Calculated properties

[r2SCAN+U] Zn2Mn6Sb16O33 [P1]: volume per atom = 16.0 Å³ per atom
[r2SCAN] Co3Pt7Ga2 [Immm]: magnetization M = 0.62 μB/atom
[r2SCAN] BiClO2Zn [P4mm, #99]: density = 6.34 g/cm³, ΔE vs. competing phases = 29 meV per atom, energy of cohesion = 3.62 eV atom⁻¹
[G0W0 with spin-orbit coupling] W3MoS14 [P3m1]: calculated band-gap energy = 1.54 eV